At the mBJ level, PbTiO2S (P4mm) shows a computed bandgap energy of 1.21 eV. According to HSE06, PbMg2Se3 (P-3m1) has a computed bandgap energy of 1.61 eV.